With DFT (r2SCAN), we obtain for DyIrSi (Pnma) an E_f of -1.16 eV atom⁻¹.

Calculations on orthorhombic YFeGa (No. 74) with DFT (r2SCAN) yield an E_f of -0.33 eV atom⁻¹.

Calculations on cubic Hf3Zn3O (No. 227) with r2SCAN+rVV10 yield an E_f of -0.99 eV atom⁻¹.

With DFT (r2SCAN), we obtain for orthorhombic Sc7As2Te2 (No. 44) an E_f of -1.07 eV atom⁻¹.

With DFT (r2SCAN), we obtain for cubic Zr3Ta3N (No. 227) an E_f of -0.51 eV atom⁻¹.

Calculations on ThFe4Co (P-6m2) with DFT (r2SCAN) yield an E_f of -0.03 eV atom⁻¹.

With DFT (r2SCAN), we obtain for monoclinic ThB2O5 (No. 15) an E_f of -3.18 eV atom⁻¹.

With DFT (r2SCAN), we obtain for cubic Li2AgAl (No. 216) an E_f of -0.23 eV atom⁻¹.

With DFT (r2SCAN), we obtain for tetragonal Pd2CuIn (No. 139) an E_f of -0.44 eV atom⁻¹.

Calculations on In7Ga24AlN32 (P-43m) with r2SCANh yield an E_f of -0.53 eV atom⁻¹.

With DFT (PBEsol), we obtain for V3Si2 (P4/mbm) an E_f of -0.55 eV atom⁻¹.

With DFT (r2SCAN), we obtain for tetragonal MnIr8 (No. 139) an E_f of -0.10 eV atom⁻¹.

With r2SCAN+D4, we obtain for trigonal Y3C (No. 164) an E_f of -0.28 eV atom⁻¹.

Calculations on triclinic Y7NbSi8O28 (No. 1) with DFT (r2SCAN) yield an E_f of -3.39 eV atom⁻¹.

With DFT (r2SCAN), we obtain for epsilon1-Cu3Ge (Pmmn) an E_f of 0.02 eV atom⁻¹.

Calculations on triclinic LaBi7Ti16O44 (No. 1) with r2SCANh yield an E_f of -2.87 eV atom⁻¹.

With DFT (r2SCAN), we obtain for cubic ordered Cd0.25Zn0.75S (No. 215) an E_f of -0.92 eV atom⁻¹.

Calculations on AuIn31Te16Se32 (P1) (no spin) with r2SCAN+rVV10 yield an E_f of -0.54 eV atom⁻¹.

Calculations on rhombohedral Ca3Pt2 (No. 148) with DFT (r2SCAN) yield an E_f of -0.91 eV atom⁻¹.

Calculations on monoclinic Ti3Se4 (No. 12) with DFT (r2SCAN) yield an E_f of -1.36 eV atom⁻¹.

With DFT (r2SCAN), we obtain for Pd2PbBi (Cmc21) an E_f of -0.28 eV atom⁻¹.

With DFT (r2SCAN), we obtain for trigonal lithium indium disulfide (LiInS2) (No. 156) an E_f of -1.08 eV atom⁻¹.

Calculations on monoclinic Sc4Se3S2 (No. 12) with DFT (r2SCAN) yield an E_f of -2.02 eV atom⁻¹.

Calculations on orthorhombic BaCa2Zn2 (No. 65) with DFT (r2SCAN) yield an E_f of -0.18 eV atom⁻¹.

Calculations on cubic Cu64Be (No. 225) (no spin) with DFT (r2SCAN) yield an E_f of 0.03 eV atom⁻¹.

With r2SCAN+rVV10, we obtain for monoclinic CuHg2InSe4 (No. 8) an E_f of -0.36 eV atom⁻¹.

With DFT (r2SCAN), we obtain for cubic vanadium(II) selenide (VSe) (No. 225) (no spin) an E_f of -0.17 eV atom⁻¹.

Calculations on cubic Co3PdN (No. 221) with DFT (r2SCAN) yield an E_f of -0.02 eV atom⁻¹.

Calculations on NdCo9Si2 (I41/amd) with DFT (r2SCAN) yield an E_f of -0.19 eV atom⁻¹.

Calculations on tetragonal AcNbO4 (No. 88) with hybrid DFT (HSE06) yield an E_f of -3.26 eV atom⁻¹.

With DFT (r2SCAN), we obtain for orthorhombic MgWB (No. 63) an E_f of -0.11 eV atom⁻¹.

With HSEsol, we obtain for Lu3SbO7 (Cmcm) an E_f of -3.13 eV atom⁻¹.